Computed values

| Formula | System | Method | Remark | Result |
|---|---|---|---|---|
| amorphous SiO2 with 4.1 Si-CH3 per nm² | C atom (in C4H10Al; bonded to 3 H and C; one of 2 alike) of reacted AlEt3 (split into C4H10Al (on O) and C2H5 (on Si)), coverage 0.69 per nm² | r2SCAN on r2SCAN+rVV10 geometries | one small patch, and a learned potential made the glass; other products may be lower | C Bader charge (ground state) 0.01 e; C Bader charge (core-hole state, incl. hole charge) -1.08 e; screening electrons gained by the adsorbate with the core hole (Bader count, which overstates charge transfer) 0.09; initial-state C 1s CLS range over like atoms (max − min) 0.08 eV |
| (110) surface of molybdenum with a 2×1 superstructure of oxygen in threefold hollows at half-monolayer coverage | C atom (bonded to 2 H and 2 C) of intact adsorbed EtCOOH, coverage 0.89 per nm² | r2SCAN on r2SCAN+rVV10 geometries | - | C Bader charge (ground state) 0.07 e; C Bader charge (core-hole state, incl. hole charge) -1.08 e; screening electrons gained by the adsorbate with the core hole (Bader count, which overstates charge transfer) 0.49 |
| clean Ru(0001) | C atom (in CO; bonded to O, and to 3 Ru of the surface) of reacted RuCpEt(CO)2 (split into C8H10ORu (on Ru) and CO (on Ru)), coverage 0.99 per nm² | r2SCAN on r2SCAN+rVV10 geometries | other products may be lower | C Bader charge (ground state) 0.58 e; C Bader charge (core-hole state, incl. hole charge) -0.10 e; screening electrons gained by the adsorbate with the core hole (Bader count, which overstates charge transfer) 1.16 |
| hydroxylated α-Al2O3(0001) slab carrying 15.3 bridging OH groups per square nanometer of surface | C atom (in CH3O3S, which has no bond to the surface; bonded to 3 H and S) of reacted MeSO3H (split into CH3O3S (with no bond to the surface) and H (on O)), coverage 0.73 per nm² | r2SCAN on r2SCAN+rVV10 geometries | other products may be lower | C Bader charge (ground state) -0.15 e; C Bader charge (core-hole state, incl. hole charge) -1.19 e; screening electrons gained by the adsorbate with the core hole (Bader count, which overstates charge transfer) 0.08 |
| 2×1-reconstructed Si(100) slab with both atoms of every dimer singly H-terminated | C atom (in C6H18N3Zr; bonded to 3 H and N; one of 6 alike) of the adsorbed product of the step Si-H* + Zr(NMe2)4 → Si-Zr(NMe2)3* + HNMe2, coverage 0.85 per nm² | r2SCAN on r2SCAN+rVV10 geometries | the product may have lower forms | C Bader charge (ground state) 0.40 e; C Bader charge (core-hole state, incl. hole charge) -0.74 e; screening electrons gained by the adsorbate with the core hole (Bader count, which overstates charge transfer) 0.17; initial-state C 1s CLS range over like atoms (max − min) 0.23 eV |
| m-hafnia | C_{O}–H_{i} center, charge -1, on the O site with 4 Hf at 2.14 to 2.25 Å, atom: C with 1 H at 1.11 Å, 4 Hf at 2.16 to 2.25 Å and 4 O at 2.65 to 2.77 Å, part of the defect | r²SCAN | - | net Bader charge on C in the ground state -1.47 e |